Computed values

bare Ru(0001), surface Ru atom (bonded to 9 Ru, and to Cl and Al of the adsorbate; level with the adsorbate-free surface's top heavy atom; one of 2 alike) beside intact adsorbed AlMeCl2, coverage 0.99 per nm²
functional: r2SCAN on r2SCAN+rVV10 geometries
remark: at best metastable, as a reacted form is lower
Bader effective charge of ruthenium in the ground state: 0.03 e
Bader charge on core-ionised Ru, counting the hole's positive charge: -0.24 e

clean RuAl(110), surface Ru atom (bonded to H, 6 Al and 4 Ru, and to C and Ru of the adsorbate; 0.2 Å above the adsorbate-free surface's top heavy atom) beside intact adsorbed (2,4-dimethylpentadienyl)(ethylcyclopentadienyl)ruthenium, coverage 1.00 per nm²
functional: r2SCAN on r2SCAN+rVV10 geometries
remark: partly dissociated, with a bond stretched by over 18%
Bader effective charge of ruthenium in the ground state: -1.44 e
Bader charge on core-ionised Ru, counting the hole's positive charge: -1.34 e